Computed values

Compound, Symmetry, Method, Result
Zn₂InSb₂, I4/mmm, r²SCAN+rVV10, number of 3d electrons per zinc atom in filled states 10; band center ε_3d − EF of occupied Zn states -7.60 eV; number of 5s electrons per indium atom in filled states 1.7; band center ε_5s − EF of occupied In states -4.05 eV; number of 5p electrons per indium atom in filled states 1.3; number of 5s electrons per antimony atom in filled states 1.8
sidorenkite (Na₃Mn(CO₃)(PO₄)), -, r²SCAN+U, number of 3d electrons per manganese atom in filled states 5.2; occupied Mn 3d band center relative to the valence band maximum -2.10 eV; number of 2p electrons per carbon atom in filled states 1.4; occupied C 2p band center relative to the valence band maximum -6.89 eV; number of 3p electrons per phosphorus atom in filled states 1.1; occupied P 3p band center relative to the valence band maximum -6.04 eV
PtZn₂Ga₈, C2/m, r2SCAN meta-GGA, number of 4p electrons per gallium atom in filled states 2.1; band center ε_4p − EF of occupied Ga states -3.97 eV
Sc₃N₂S, P6₃/mmc, r2SCAN meta-GGA, number of 3d electrons per scandium atom in filled states 1.5; band center ε_3d − EF of occupied Sc states -3.74 eV; number of 2p electrons per nitrogen atom in filled states 4.3; band center ε_2p − EF of occupied N states -4.19 eV; number of 3p electrons per sulfur atom in filled states 4.8; band center ε_3p − EF of occupied S states -4.83 eV
C11H10ClNO3, P21, r²SCAN+rVV10, number of 2p electrons per nitrogen atom in filled states 3.8; occupied N 2p band center relative to the valence band maximum -5.91 eV; number of 3p electrons per chlorine atom in filled states 5.1; occupied Cl 3p band center relative to the valence band maximum -3.19 eV
BaCa2MgSe4, Cmcm, r²SCAN+rVV10, number of 5p electrons per barium atom in filled states 6.0; occupied Ba 5p band center relative to the valence band maximum -12.53 eV; number of 4p electrons per selenium atom in filled states 5.4; occupied Se 4p band center relative to the valence band maximum -1.57 eV
ScCu₅Au₆, Cmmm, r2SCAN meta-GGA, number of 3d electrons per scandium atom in filled states 1.9; band center ε_3d − EF of occupied Sc states -3.24 eV; number of 3d electrons per copper atom in filled states 9.8; band center ε_3d − EF of occupied Cu states -2.58 eV; number of 5d electrons per gold atom in filled states 9.7; band center ε_5d − EF of occupied Au states -5.01 eV
YbTi₂Al₂₀, Fd-3m, r2SCAN meta-GGA, number of 3p electrons per aluminum atom in filled states 2.1; band center ε_3p − EF of occupied Al states -4.07 eV
Yb₂AlSi₂, P4/mbm, r2SCAN meta-GGA, number of 5d electrons per ytterbium atom in filled states 2.0; band center ε_5d − EF of occupied Yb states -3.14 eV; number of 4f electrons per ytterbium atom in filled states 13.7; band center ε_4f − EF of occupied Yb states -0.32 eV; number of 3p electrons per aluminum atom in filled states 2.0; band center ε_3p − EF of occupied Al states -3.05 eV
BaNi6B4, P-3m1, r2SCAN meta-GGA, number of 5p electrons per barium atom in filled states 6.0; band center ε_5p − EF of occupied Ba states -12.99 eV; number of 3d electrons per nickel atom in filled states 8.8; band center ε_3d − EF of occupied Ni states -1.87 eV; number of 2p electrons per boron atom in filled states 2.9; band center ε_2p − EF of occupied B states -4.09 eV
Ca₄TlPb₃, P4/mmm, r2SCAN meta-GGA, number of 6s electrons per thallium atom in filled states 1.7; band center ε_6s − EF of occupied Tl states -6.73 eV; number of 6p electrons per thallium atom in filled states 2.6; band center ε_6p − EF of occupied Tl states -1.65 eV; number of 6s electrons per lead atom in filled states 1.8; band center ε_6s − EF of occupied Pb states -8.60 eV
HgHfGeO₅, C2/c, r2SCAN meta-GGA, number of 5d electrons per mercury atom in filled states 9.9; occupied Hg 5d band center relative to the valence band maximum -4.75 eV; number of 5d electrons per hafnium atom in filled states 1.7; occupied Hf 5d band center relative to the valence band maximum -3.23 eV; number of 4s electrons per germanium atom in filled states 0.5; occupied Ge 4s band center relative to the valence band maximum -6.98 eV